1. TiRuO4(100) surface (space group Cmmm): RPBE E_ads of NH3 (RPBE) -0.64 eV
2. RbHf7N8 (space group R-3m): r2SCAN modulus of elasticity in shear 116 GPa, Young's modulus E 294 GPa